{"compound": "ordered Ba0.5Sr0.5TiO3", "space_group": "No. 123", "system": "(100)-plane biaxial strain: +2.4%, cell clamped out of plane", "method": "PET-OMAD-S (machine-learned potential)", "ΔE vs. the undeformed cell [meV/atom]": 16.72, "mean in-plane stress (negative in compression) [GPa]": 8.646}
{"compound": "kesterite Ag2ZnSiSe4", "system": "[100] axis strained uniaxially by +1%", "method": "MACE-MPA-0 (machine-learned potential)", "ΔE vs. the undeformed cell [meV/atom]": 0.252, "uniaxial stress σ (positive in tension) [GPa]": 0.326}
{"compound": "LiTiV2O6", "space_group": "No. 8", "system": "(100)-plane biaxial strain: -2.4%, cell clamped out of plane", "method": "PET-OMat-S (machine-learned potential)", "ΔE vs. the undeformed cell [meV/atom]": 9.109, "mean in-plane stress (negative in compression) [GPa]": -5.819}
{"compound": "ordered In1.5Ga0.5O3", "space_group": "No. 146", "system": "under biaxial strain of -1.5% in the (0001) plane", "method": "PET-OMat-S (machine-learned potential)", "ΔE vs. the undeformed cell [meV/atom]": 5.403, "mean in-plane stress (negative in compression) [GPa]": -4.793}